## amorphous InGaZnO4 of low density (4.75 g/cm³), O atom (bonded to 2 In and 2 Zn; 2.65 Å from the defect) at an O vacancy holding two H (charge +2; as one H on metal and a hydroxyl; the missing O was bonded to 2 In, 1 Ga and 1 Zn; nearest metals Zn at 2.0 Å, Ga at 2.1 Å, In at 2.6 Å, In at 2.7 Å and Ga at 3.3 Å)
LAK on r2SCAN geometries results
remark: such values missed their lab check; a learned potential made the glass
quadrupole coupling C_Q of ¹⁷O: -2.63 MHz